{"compound": "monoclinic Ge7S2Se2Te3", "space_group": "Cm, monoclinic", "system": "neutral Se on the S site (SeS) (site 1 of 2), 56-atom simulation cell", "method": "r2SCAN meta-GGA", "average outward breathing displacement of the defect's nearest neighbours [Å]": 0.063, "maximum host-atom displacement [Å]": 0.074}
{"compound": "WTiSiC3", "space_group": "P3m1", "system": "Ge substituting for C (next to 1 Ti and 3 W), 1 in 12", "method": "r2SCAN meta-GGA", "a-axis length [Å]": 3.232, "cell parameter along the c axis [Å]": 8.463, "avg. dopant–NN distance (4 neighbors) [Å]": 2.483, "volume change per atom [%]": 5.483}
{"compound": "tetragonal ZnGa3Al12 intermetallic", "space_group": "P4/mmm, tetragonal", "system": "neutral vacant Al site (VAl) (site 4 of 5), 32-atom supercell, referenced to the pure elements", "method": "HSE06 hybrid DFT", "remark": "doubtful: it includes the strain energy of another functional's geometry", "ΔE_f [eV]": 0.2}
{"compound": "rhombohedral Ag3TeSe3Br", "space_group": "R3m, rhombohedral", "system": "Sb on the Se site (SbSe), 1-in-12 replacement", "method": "TM", "remark": "doubtful: it includes the strain energy of another functional's geometry", "substitutional energy [eV]": 0.9}
{"compound": "tetragonal MgTmSn intermetallic", "space_group": "I4/mmm, tetragonal", "system": "(100) surface plane, d_slab = 4.4 Å", "method": "DFT (PBEsol)", "specific surface energy [J/m²]": 1.0}
{"compound": "monoclinic copper gallium telluride CuGa5Te8", "space_group": "C2, monoclinic", "system": "neutral vacant Te site (VTe) (site 3 of 4), 42-atom simulation cell", "method": "HSE06 hybrid DFT", "theoretical widest DOS gap near the Fermi level E_F [eV]": 0.951, "theoretical E_LUMO − E_HOMO [eV]": 0.951}
{"compound": "NbMo2Pt2Si6", "space_group": "Cm", "method": "HSE12s", "average volume per atom [Å³ per atom]": 14}
{"compound": "trigonal MnCu3Al6 intermetallic", "space_group": "P3m1, trigonal", "method": "HSE06 hybrid DFT", "mean density of states in a window of roughly ±0.4 eV centred on E_F [states/eV per atom]": 0.248, "spin polarization near the Fermi level [%]": -16.34, "highest spin moment of any atom [μB]": 3.417}